Calculated properties

bare Si(100), with buckled dimers (p(2×2)), I atom (bonded to Si of the surface) of reacted SiH2I2 (split into H2ISi (on Si) and I (on Si)), coverage 0.85 per nm² by HSE06 ΔSCF on r2SCAN+rVV10 geometries (remark: not checked against measurements; other products may be lower) => core-level I 3d5/2 binding-energy shift (relative to I bonded to Si in gaseous SiH2I2) -1.98 eV
a-InGaZnO4 (low density, 5.53 g/cc), Zn atom (bonded to 4 O; 3.51 Å from the defect) at an O vacancy (charge +2; the missing O was bonded to 3 In and 1 Zn; nearest metals In at 2.2 Å, In at 2.4 Å, In at 2.8 Å, In at 3.3 Å and Zn at 3.5 Å) by DFT-r2SCAN (remark: such values missed their lab check; a learned potential made the glass; includes a lasting rearrangement of the glass) => quadrupole coupling C_Q of ⁶⁷Zn 29.5 MHz, field-gradient asymmetry η 0.65
the gas-phase dissociative ionization e⁻ + SiF3(OMe) → SiF3⁺ + OCH3 + 2 e⁻ by ωB97M-V//ωB97X-D3(BJ) (remark: not checked against measurements) => thermochemical threshold energy at 0 K 14.39 eV
Al2Sc in Fd-3m, Cl on Sc's site by PBEsol + defect scattering theory (remark: not checked against measurements) => residual resistivity in the dilute limit 29.6 μΩ cm per at.%
the gas-phase dissociation MoCl3(NEtMe)⁺ → MoCl2(NEtMe) + Cl⁺ by ωB97M-V//ωB97X-D3(BJ) (remark: not checked against measurements) => dissociation energy at 0 K 8.78 eV
amorphous In-Ga-Zn oxide (In:Ga:Zn = 2:1:1), O atom (bonded to 1 In, 1 Ga and 1 Zn; to 2 In, 1 Ga and 1 Zn without the defect; 2.62 Å from the defect) at an O vacancy holding one H (charge -1; as H on metal; the missing O was bonded to 1 In, 1 Ga and 1 Zn; nearest metals In at 2.2 Å, In at 2.6 Å, Ga at 3.3 Å, Zn at 3.6 Å and Ga at 3.8 Å) by DFT-r2SCAN (remark: not checked against measurements; a learned potential made the glass; it may ionize in a larger cell; metals trap two of the electrons, and in HSE06 such forms are almost never as stable as charge +1; includes a lasting rearrangement of the glass; without the cell's charged background, about 0.2 eV higher per unit of positive charge; with the core hole its sign may differ) => initial-state O 1s binding-energy shift (relative to its element's mean in the defect-free film) -0.46 eV, initial-state O 1s binding-energy shift (relative to the same atom without the defect) 0.00 eV
monolayer MoS2, after adsorbing 11.5 F per nm², removal of one surface atom as SF4(g), 1.40 nm² cell by HSE06//r2SCAN+rVV10 (remark: not checked against measurements; a rebuilt layer, which a real surface needn't reach; an upper bound; its electronic state is in doubt) => removal energy (at the easiest site found, with any ligands taken from the surface) 7.54 eV
La-substituted AlN in the layered hexagonal phase, kept flat, with La at 16.7% cation-site occupancy, clamped to the wurtzite phase's (0001) plane at +2% biaxial strain, one quasi-random Al40La8N48 cell by DFT-PBEsol (remark: not checked against measurements) => lattice constant a 3.316 Å, lattice constant c 4.791 Å
(2×1)-reconstructed Si0.5Ge0.5(100) surface with each dimer atom capped by a single H, band of the symmetric C-H stretch of CH3 bonded to N (6 modes per cell) at the reacting site after the step Si-H* + Hf(NMe2)4 → Si-Hf(NMe2)3* + HNMe2, 1.2 nm² cell by r2SCAN+rVV10 (remark: not checked against measurements; this method's intensities are noisy on Si and Ge, and weak ones by twofold or more; one random arrangement of the alloy; the product may have lower forms) => infrared intensity (per cell, field normal to the surface) 68 km/mol
gaseous Mo(CO)5(py), py: pyridine by PBE0-D3(BJ) => dipole moment 7.64 D, HOMO energy -6.15 eV, theoretical HOMO-LUMO gap 4.10 eV, zero-point energy 348.7 kJ/mol, standard entropy at 298 K 555 J/(mol K), harmonic wavenumber of the strongest infrared band 2053 cm-1
*SiF3 → *SiF2 + *F on NiSi2(111) (Si-terminated) by rev-vdW-DF2 => Si-F distance in the transition state (breaking bond) 1.84 Å, magnitude of the transition state's imaginary frequency (rigid slab) 66 cm-1, net Bader charge on the adsorbate in the transition state -0.39 e, zero-point correction to the forward barrier -0.03 eV
LaPt2Ge2 in P21/c, r2SCAN structure, axes b < c < a by r2SCAN with spin–orbit coupling + Boltzmann transport with a constant relaxation time (remark: the same calculation in r2SCAN missed its lab check on Hall coefficients for a constant mean free path; so anisotropic that a polycrystal's value can lie far from the mean) => ordinary weak-field Hall coefficient at 295 K (negative if electron-like) (averaged over directions) -1.13 ×10⁻¹⁰ m³/C
MgF2(110), reaction Mg(hfac)* + F* → Mg vacancy + MgF(hfac)(g) at a top Mg atom (originally bonded to 5 F), 1.58 nm² cell by ωB97M-V//r2SCAN+rVV10 (remark: not checked against measurements) => desorption energy of the etch product 5.74 eV
glassy HfOF2, reaction HfCl3* + F* → Hf vacancy + HfFCl3(g) at a top Hf atom (originally bonded to 6 F), 1.39 nm² cell by RPBE//r2SCAN+rVV10 (remark: not checked against measurements; one site of one small amorphous model) => desorption energy of the etch product -0.15 eV
amorphous Si3N4, surface groups: 4.3 NH2/nm² + 4.3 NH/nm², reaction NH2* + iPrOH → OiPr* + NH3 (iPrOH = isopropanol), 1.16 nm² cell by rev-vdW-DF2//r2SCAN+rVV10 (remark: not checked against measurements; its edge-sharing tetrahedra may be unusually reactive; one patch of a glass that a learned potential made; the slab has a lower form) => reaction energy (from the separated reactants to the adsorbed products) -1.18 eV, reaction energy (from the separated reactants to the separated products) -0.70 eV, desorption energy of the gaseous product 0.48 eV
the reaction CH2C(O)O* → CHC(O)O* + H* on Rh(211) by RPBE//rev-vdW-DF2 (remark: not checked against measurements) => reaction energy (each species adsorbed separately) 0.20 eV
gaseous CO, name: carbon monoxide by ωB97M-V//ωB97X-D3(BJ) => vertical ionization energy 14.23 eV, adiabatic ionization energy 14.21 eV
wurtzite AlN with Y on 8.33% of the cation sites, (0001) film at -3% biaxial strain, one quasi-random Al44Y4N48 cell, single domain by DFT-PBEsol (remark: not checked against measurements) => elastic constant C11 371 GPa, elastic constant C12 170 GPa, elastic constant C13 124 GPa, elastic constant C33 372 GPa, elastic constant C44 82 GPa
otherwise hydrogen-covered 4H-SiC(0001), reaction SiCl2(g) + CH3* → CH2(SiHCl2)* (insertion in a surface bond) at a surface Si atom, a neighbouring Si bears H, 0.98 nm² cell by ωB97M-V//r2SCAN+rVV10 with a CCSD(T) cluster correction (remark: not checked against measurements) => adsorption energy before reaction (negative if bound) -0.36 eV, reaction energy (from the separated reactants to the product) -1.58 eV
Ta(NMe2)5 adsorbed on hydroxylated rutile SnO2(110), with 4.7 terminal OH and 4.7 bridging OH per nm², coverage 0.78 per nm², intact by r2SCAN+rVV10 (remark: not checked against measurements; the gap nearly closes, so it's sensitive to the cell and method; depends on the slab's thickness) => adsorption energy (negative if bound) -0.96 eV
bcc W, substitutional Al by DFT-PBEsol (remark: this method missed its lab check) => relaxation volume -1.4 Å³, slope of the formation energy with tensile biaxial strain in the (110) plane 32 meV/%, slope of the formation energy with tensile strain under uniaxial stress along [100] 12 meV/%
the gas-phase dissociative ionization e⁻ + AuF2 → AuF⁺ + F + 2 e⁻ by r2SCAN-D4//ωB97X-D3(BJ) (remark: not checked against measurements) => thermochemical threshold energy at 0 K 14.50 eV
ZrAl3 in Pm-3m, interstitial Cl by RPBE + defect scattering theory (remark: not checked against measurements) => residual resistivity in the dilute limit 15.7 μΩ cm per at.%
clean TiN(100) surface, reaction MoO2Cl2 → MoO2Cl* + Cl* at a full inhibitor layer of CF3COOH (bound by CF3COOH → C2O2F3* + ½ H2; 5.6 per nm²), 1.78 nm² cell, gas at 10 Pa by transition-state theory on rev-vdW-DF2//r2SCAN+rVV10 (remark: not checked against measurements; a higher saddle may lie on the way; its electronic state is in doubt; the product can fall back, so it assumes a further step that takes 1 s; with estimated vibrations) => log10 of the net rate per site in s⁻¹, ignoring competing reactions (250 °C) -42.6, log10 of the net rate per site in s⁻¹, ignoring competing reactions (400 °C) -36.3, log10 of the net rate per site in s⁻¹, ignoring competing reactions (550 °C) -32.2